First-principles data

MoN3Y (space group Ama2); AM05 (remark: doubtful); effective mass of electrons: 0.67 m_0
BaO6SrTeZn (space group Cm); r²SCAN+D4; effective mass of electrons: 0.28 m_0
CsLiSe2Zn (space group I-4m2); HLE17; effective mass of electrons: 0.28 m_0
Be3Se5TeZn3 (space group P3m1); r²SCAN+rVV10; effective mass of electrons: 0.19 m_0
Al3AsIn2P4 (space group R3m); HSE12s; effective mass of electrons: 0.35 m_0
Sr2Hf2ZrO8 (space group C2/m); mBJ; effective mass of electrons: 1.44 m_0
CdGe3I8 (space group R-3m); LDA; effective mass of electrons: 0.30 m_0
Al4Ga2P3Sb3 (space group P-4m2); LDA; effective mass of electrons: 0.14 m_0
Cs3F2Cl (space group P-3m1); PBEsol; effective mass of electrons: 0.40 m_0
Ba2H2Br3Cl (space group Pm); PBEsol (remark: doubtful); effective mass of electrons: 0.53 m_0
Sr2LiO2Br (space group R-3m); r²SCAN+D4; effective mass of electrons: 0.49 m_0
BaMg3SnN4 (space group Cm); r2SCAN; effective mass of electrons: 0.25 m_0
NbO6Pb2Sc (space group R-3); r2SCAN; effective mass of electrons: 0.80 m_0
KSSeY (space group R3m); r2SCAN; effective mass of electrons: 0.56 m_0
Ag3CuFr2Rb2Te4 (space group Cm); r2SCAN; effective mass of electrons: 0.11 m_0
CdMgPbSe4Zn (space group I-4); PBEsol+U; effective mass of electrons: 0.41 m_0
LuO4Ta (space group Cmc2_1); LDA; effective mass of electrons: 1.66 m_0
Lu2MgO6Si (space group I4/m); PBEsol; effective mass of electrons: 0.74 m_0
BiLaLi2S3Se (space group Pm); PBEsol; effective mass of electrons: 0.39 m_0
CSi9 (space group I-4); r2SCAN (remark: doubtful); effective mass of electrons: 0.27 m_0
Cd4MgSe2Te3 (space group R3m); PBEsol (remark: doubtful: the gap is so narrow that the bands may be inverted); effective mass of electrons: 0.06 m_0
AlKSi (space group P-6m2); GAM; effective mass of electrons: 0.34 m_0
CsRbSr2Bi2 (space group P4mm); vdW-DF3-opt1; effective mass of electrons: 0.16 m_0
Cl5F3Pd2 (space group Cm); r²SCAN+SOC; effective mass of electrons: 0.71 m_0
As3Cd3GaIn2S3 (space group Cm); AM05 (remark: doubtful: the gap is so narrow that the bands may be inverted); effective mass of electrons: 0.03 m_0
BiOPSr4 (space group I4mm); PBEsol; effective mass of electrons: 0.23 m_0
Ge2Si3Sn (space group Imm2); r2SCAN; effective mass of electrons: 0.27 m_0
Ca4ClSbTe2 (space group I4/mmm); AM05 (remark: doubtful); effective mass of electrons: 0.35 m_0
BCu2InTe4 (space group I-4); PBEsol (remark: doubtful); effective mass of electrons: 0.38 m_0
InB2N2P (space group I-4m2); mBJ; effective mass of electrons: 0.39 m_0
Sc2O2Se (space group P-3m1); AM05; effective mass of electrons: 0.75 m_0
I2Pb3S2 (space group C2/m); r²SCAN+SOC; effective mass of electrons: 0.28 m_0